Computed values

TaTc2O9 [P-3m1], temperature: 300 / PET-MAD, anharmonic (SCPH), at 300 K, on a structure that the potential relaxed and DFT didn't / volume at 300 K from SCPH with a machine-learned potential 13.70 Å3/atom